Computed values

amorphous InGaZnO4 of low density (5.53 g/cm³), O atom (bonded to 1 In, 1 Ga and 1 Zn; to 2 In, 1 Ga and 1 Zn without the defect; 2.86 Å from the defect) at interstitial H (charge -1; as a hydroxyl; nearest metals Ga at 2.4 Å, Zn at 2.5 Å, In at 3.1 Å, Ga at 3.4 Å and Zn at 3.6 Å); LAK on r2SCAN geometries (remark: such values missed their lab check; a learned potential made the glass; metals trap two of the electrons, and in HSE06 such forms are almost never as stable as charge +1; includes a lasting rearrangement of the glass); quadrupole coupling C_Q of ¹⁷O 4.27 MHz